Q: What does DD-RSH-CAM give for a Br-on-O substitution (Br(O)) in Y3Al5O12 garnet (remark: a lower state may be missing; a charge may not be stable; the host's gap may be too wide; this method missed its lab check)?
A: The (+/0) level relative to the valence band maximum is 7.18 eV and the (+/0) level's depth below the conduction band minimum is 0.90 eV.